Calculated properties

Q: What does r²SCAN+SOC give for the (100) surface of CaAuAl (P4/nmm) (6.4 Å film)?
A: The electronic DOS in a window of about ±0.2 eV centered on the Fermi energy is 0.611 states/eV per atom.

Q: What does r²SCAN+SOC give for substitutional Ga on the Sc site (Ga_Sc) (site 1 of 3) in ordered YSc1.5In0.5N3 (Pm, no. 6) (substituted fraction x = 1/6)?
A: The calculated maximum gap around the Fermi energy is 1.247 eV and the calculated ε(lowest unoccupied) − ε(highest occupied) is 1.247 eV.

Task: estimate the PET-MAD-S 1.6 (machine-learned potential) result for Y4RuSe3 (Cmmm, no. 65).
Answer: average volume per atom 25 Å3/atom

Task: estimate the HSE12 result for Si substituting for Ga in CuGa4AlTe8 (P-42m) (1 in 8).
Answer: calculated maximum gap around the Fermi energy 0.837 eV and calculated ε(lowest unoccupied) − ε(highest occupied) 0.000 eV